First-principles data

compound & space group & system & functional & remark & result \\
\hline
Ni1 Si2 & Fm-3m & antimony substituting for nickel & PBEsol & not checked against measurements & formation energy relative to the unstrained crystal at -1.5% hydrostatic volume strain 406 meV; formation energy relative to the unstrained crystal at +1.5% hydrostatic volume strain -393 meV; ΔE_f at -2% biaxial strain in the (001) plane 483 meV; ΔE_f at +2% biaxial strain in the (001) plane -154 meV; change in defect formation energy at -1% strain under uniaxial stress along [100] 61 meV; change in defect formation energy at +1% strain under uniaxial stress along [100] -28 meV \\
methylated amorphous SiO2 (a model of SiOCH), with 2.8 Si-CH3 and 1.4 OH per nm² & - & reaction C-H* + RuO4 → C-(RuO4·H)* at a full inhibitor layer of bis(dimethylamino)dimethylsilane (bound by SiMe2(NMe2)2 + H* → SiC4H12N* + C2H7N; 0.7 per nm²), 1.45 nm² cell, gas at 10 Pa & transition-state theory on HSE06-D3(BJ)//r2SCAN+rVV10 & not checked against measurements; one patch of a glass that a learned potential made; the slab may have a lower form; with estimated vibrations & log10 of the site-normalized net reaction rate in s⁻¹ at 150 °C, with competing channels neglected -8.4; log10 of the site-normalized net reaction rate in s⁻¹ at 250 °C, with competing channels neglected -6.8; log10 of the site-normalized net reaction rate in s⁻¹ at 350 °C, with competing channels neglected -5.7 \\
non-crystalline In-Zn oxide of metal composition In:Zn = 1:2 & - & O atom (bonded to 1 In and 3 Zn; 3.23 Å from the defect) at an O vacancy (charge 0; the missing O was bonded to 1 In and 3 Zn; nearest metals In at 1.3 Å, Zn at 1.7 Å, Zn at 2.4 Å, Zn at 2.6 Å and Zn at 3.5 Å) & HSE06 on r2SCAN geometries & such values missed their lab check; a learned potential made the glass & ¹⁷O quadrupolar coupling constant C_Q -3.14 MHz \\
2H-MoSe2 (P63/mmc) with Nb on 4.17% of the Mo sites (6.7×10²⁰ cm⁻³) & - & bulk layered crystal, periodic array of neutral dopants, at the undoped r2SCAN+rVV10 lattice, no spin-orbit coupling & r2SCAN on r2SCAN+rVV10 geometries & not checked against measurements & energy shift of the top of the valence band on doping, with the cores of the host atoms lined up 0.065 eV; band-unfolding weight of the VBM state 97 %; projection of the VBM state onto Nb 3.1 %; CBM energy of the doped crystal relative to the pristine CBM, after alignment at the host cores 0.034 eV; unfolded spectral weight of the conduction band minimum 98 %; Nb character of the CBM 0.5 % \\
InGaZnO4 (amorphous, low density, 4.75 g/cm³) & - & Ga atom (bonded to 4 O at 1.85 to 1.88 Å) (the higher in coupling of 2 such), pristine, quenched model 6 & r2SCAN & such values missed their lab check; a learned potential made the glass & nuclear quadrupole coupling constant C_Q of ⁷¹Ga 19.7 MHz; EFG asymmetry parameter η 0.58 \\
the gas-phase dissociative ionization e⁻ + LaCl2(NCO) → LaCl2 + NCO⁺ + 2 e⁻ & - & - & r2SCAN-D4//ωB97X-D3(BJ) & not checked against measurements & 0 K thermochemical threshold energy 16.81 eV \\
monoclinic HfO2 & - & scandium substituting for hafnium, q = -1, defect density 1×10²⁰ cm⁻³, without phonon-carrier scattering, orientational average & HSE06 (partly with r2SCAN force constants) + T-matrix and Boltzmann transport & the same calculation in r2SCAN missed its lab check on dopants that give free carriers; the defect's scattering is probably a little low; the host's anharmonic force constants fit less well than usual & κ_lat at room temperature with boundary scattering (L = 20 nm) 5.07 W m⁻¹ K⁻¹; κ_lat at room temperature with boundary scattering (L = 100 nm) 7.85 W m⁻¹ K⁻¹; κ_lat at room temperature with boundary scattering (L = 1000 nm) 10.9 W m⁻¹ K⁻¹ \\
one Fe atom on free-standing monolayer 1H-WS2 with a vacancy of one W and three of its S neighbours (cut from the upper face) & - & where it lands from above, in a periodic sheet of 77 atoms & HSE06+rVV10 on r2SCAN+rVV10 geometries & - & E_HOMO vs. vacuum level on the side with the atom -5.99 eV; absolute LUMO level on the vacuum scale, atom side -5.41 eV \\
CH3NC(CH3)NCH2 adsorbed on the Ni/Si termination of NiSi(111) & - & - & RPBE//rev-vdW-DF2 & the same calculation in rev-vdW-DF2 missed its lab check on binding energies & harmonic free energy of adsorption at 10 Pa and 200 °C -0.27 eV; harmonic free energy of adsorption at 10 Pa and 300 °C 0.05 eV; harmonic free energy of adsorption at 10 Pa and 400 °C 0.37 eV \\
monoclinic ZrO2 & P21/c & Pb on Zr's site, in its lowest form at each charge & r2SCAN & not checked against measurements & lowest principal value of the force dipole tensor at defect charge q = 0 (positive when it dilates the crystal) 3.3 eV; P_2 (q = 0), elastic dipole tensor eigenvalue with P_1 ≤ P_2 ≤ P_3 (positive for expansion) 5.8 eV; elastic dipole tensor, max. principal value (q = 0, > 0 for expansion) 6.6 eV \\
Sc1 Si1(0 1 0) & Cmcm & outer planes as cut: Si/Si/Sc/Sc at depths of 0.0/1.6/2.2/4.4 Å, axes: 4.0 × 9.9 × 3.7 Å & optB88-vdW//rev-vdW-DF2 & not checked against measurements & surface energy (at mid-range chemical potentials) 2.44 J m⁻² \\
gaseous InH3(OH2) & - & name: aquatrihydridoindium & ωB97M-V//ωB97X-D3(BJ) & not checked against measurements & vertical ionization energy 9.99 eV; adiabatic IP (cation fragments into a weakly bound complex) 8.86 eV; AEA to a weakly bound anionic complex of fragments 0.47 eV; vertical electron detachment energy of the weakly bound anionic fragment complex 1.63 eV \\